First-principles data

Formula, Space group, Method, Result
tetragonal Hf2RhCu, P4/mmm, r2SCAN meta-GGA, interband contribution to ε_2 at 3 eV 7.5; interband contribution to ε_2 at 5 eV 11
tetragonal MgRh4Si6, I-42m, r2SCAN meta-GGA, wavelength of the reflectance dip 720 nm; reflectance at the dip minimum 38 %